Computed values

Crystal	Symmetry	lab value	Method	Result
monoclinic ordered Ga0.25Al0.75N	#8	-	r2SCAN+rVV10	mass per unit volume 4.04 g cm⁻³; formation energy with respect to competing phases 5 meV/atom; energy of cohesion 5.61 eV per atom
orthorhombic Zr3SiB5	#63	-	DFT (r2SCAN)	mass per unit volume 5.68 g cm⁻³; energy of cohesion 6.75 eV per atom; Fermi-level density of states 0.188 per eV per atom
cubic La3Sc2Al3O12	#230	-	DFT (r2SCAN)	mass per unit volume 5.03 g cm⁻³; formation energy with respect to competing phases 24 meV/atom; energy of cohesion 6.89 eV per atom
tetragonal iron distannide	#140	-	DFT (r2SCAN)	mass per unit volume 8.42 g cm⁻³; formation energy with respect to competing phases 127 meV/atom; energy of cohesion 3.57 eV per atom; Fermi-level density of states 0.19 per eV per atom
triclinic Au2SiS3	#2	-	r2SCAN+rVV10	mass per unit volume 6.18 g cm⁻³; formation energy with respect to competing phases 71 meV/atom; energy of cohesion 3.95 eV per atom
monoclinic La2N2S	#15	-	DFT (r2SCAN)	mass per unit volume 5.86 g cm⁻³; formation energy with respect to competing phases -45 meV/atom; energy of cohesion 5.87 eV per atom
orthorhombic BeTa12Mo11O48	#42	-	r2SCAN+U	mass per unit volume 7.79 g cm⁻³; formation energy with respect to competing phases 60 meV/atom
monoclinic CaSc2Te4	#10	-	r2SCAN+rVV10	mass per unit volume 4.88 g cm⁻³; formation energy with respect to competing phases 19 meV/atom; energy of cohesion 4.51 eV per atom
Sc2HfTi2C4	C2/m	-	DFT (r2SCAN)	mass per unit volume 5.84 g cm⁻³; energy of cohesion 6.86 eV per atom; Fermi-level density of states 0.317 per eV per atom
Ta4SiS8	P63/mmc	-	DFT (r2SCAN)	mass per unit volume 7.11 g cm⁻³; formation energy with respect to competing phases 64 meV/atom; energy of cohesion 5.70 eV per atom; Fermi-level density of states 0.32 per eV per atom
hexagonal Ba3SnO	#194	-	r2SCAN+rVV10	mass per unit volume 5.63 g cm⁻³; formation energy with respect to competing phases 29 meV/atom; energy of cohesion 4.24 eV per atom
tetragonal MoCu2Zn6Sn7As16	#81	-	r2SCAN+rVV10	mass per unit volume 5.64 g cm⁻³; formation energy with respect to competing phases 94 meV/atom; energy of cohesion 3.18 eV per atom; Fermi-level density of states 0.32 per eV per atom
orthorhombic Nb4C3	#65	-	DFT (r2SCAN)	mass per unit volume 7.69 g cm⁻³; formation energy with respect to competing phases 47 meV/atom; energy of cohesion 7.57 eV per atom; Fermi-level density of states 0.39 per eV per atom
triclinic Zn2Si5O12	#1	-	DFT (r2SCAN)	mass per unit volume 3.05 g cm⁻³; energy of cohesion 5.86 eV per atom
tetragonal Cu16AuIn8Al7S32	#81	-	r2SCANh	mass per unit volume 4.38 g cm⁻³
orthorhombic diarsenic pentaselenide	#43	As2Se5 (amorphous, glass): density = 4.53 g/cm³	r2SCAN+rVV10	mass per unit volume 4.22 g cm⁻³; formation energy with respect to competing phases 56 meV/atom; energy of cohesion 2.85 eV per atom
LaY2Si2Te	Pmmn	-	DFT (r2SCAN)	mass per unit volume 5.34 g cm⁻³; energy of cohesion 5.06 eV per atom; Fermi-level density of states 0.534 per eV per atom
tetragonal Hf5Ge4	#92	-	DFT (r2SCAN)	mass per unit volume 11.76 g cm⁻³; formation energy with respect to competing phases -30 meV/atom; energy of cohesion 6.02 eV per atom; Fermi-level density of states 0.54 per eV per atom
trigonal diindium selenide	#164	In2Se (phase not stated): density = 6.17 g/cm³	r2SCAN+D4	mass per unit volume 6.34 g cm⁻³; formation energy with respect to competing phases 55 meV/atom; Fermi-level density of states 0.28 per eV per atom
orthorhombic dipotassium tetrafluoroberyllate	#62	-	DFT (PBEsol)	mass per unit volume 2.68 g cm⁻³
tetragonal CaY5Al2	#139	-	DFT (r2SCAN)	mass per unit volume 4.00 g cm⁻³; energy of cohesion 3.88 eV per atom; Fermi-level density of states 0.752 per eV per atom
tetragonal Ac2Pd5Au	#123	-	DFT (r2SCAN)	mass per unit volume 12.18 g cm⁻³; formation energy with respect to competing phases 73 meV/atom; energy of cohesion 4.60 eV per atom; Fermi-level density of states 0.14 per eV per atom
tetragonal KLiCe2O5	#140	-	DFT (r2SCAN)	mass per unit volume 5.48 g cm⁻³; energy of cohesion 5.71 eV per atom
rhombohedral ordered Ba0.75Sr0.25Al2	#160	-	DFT (r2SCAN)	mass per unit volume 3.94 g cm⁻³; formation energy with respect to competing phases 55 meV/atom; energy of cohesion 3.30 eV per atom; Fermi-level density of states 0.49 per eV per atom
Tl3ScIn2Se6	I4/mcm	-	r2SCAN+rVV10	mass per unit volume 6.79 g cm⁻³; formation energy with respect to competing phases 57 meV/atom; energy of cohesion 3.60 eV per atom
ErSiBO5	P21/c	-	DFT (r2SCAN)	mass per unit volume 5.77 g cm⁻³; formation energy with respect to competing phases 9 meV/atom
CsMgSb	P4/nmm	-	r2SCAN+rVV10	mass per unit volume 4.33 g cm⁻³; formation energy with respect to competing phases -103 meV/atom; energy of cohesion 2.55 eV per atom
CdSiSb2	I-42d	-	DFT (r2SCAN)	mass per unit volume 5.26 g cm⁻³; formation energy with respect to competing phases 63 meV/atom; energy of cohesion 2.69 eV per atom
orthorhombic ordered In0.5Al0.5P	#26	-	DFT (r2SCAN)	mass per unit volume 3.68 g cm⁻³; energy of cohesion 3.74 eV per atom
coesite (silicon(IV) oxide)	-	density = 2270 kg/m³ (α tridymite), cohesive energy = 6.3685 eV per atom (coesite, 0 K)	r2SCAN+rVV10	mass per unit volume 2.94 g cm⁻³; formation energy with respect to competing phases 5 meV/atom; energy of cohesion 6.55 eV per atom
Ti3Ni2Si3	Cmcm	-	DFT (r2SCAN)	mass per unit volume 5.29 g cm⁻³; formation energy with respect to competing phases 34 meV/atom; energy of cohesion 5.48 eV per atom; Fermi-level density of states 0.54 per eV per atom
TiTe	P63/mmc	-	DFT (r2SCAN)	mass per unit volume 6.29 g cm⁻³; formation energy with respect to competing phases 57 meV/atom; energy of cohesion 4.24 eV per atom; Fermi-level density of states 0.48 per eV per atom